DFT results

Formula; Case; Theory; Remark; I_IR per cell (E ⊥ surface) [km/mol]
α-cristobalite SiO2(101) with 2.4 OSiMe3 and 2.4 OH per nm²; "band of the rock of CH3 bonded to Si (the highest in wavenumber of 3 such; 3 modes per cell) at the reacting site after the step O-H* + SiMe3(NMe2) → O-SiMe3* + HNMe2, 1.6 nm² cell"; r2SCAN+rVV10; "not checked against measurements; one of several forms of this termination; the product may have lower forms"; 32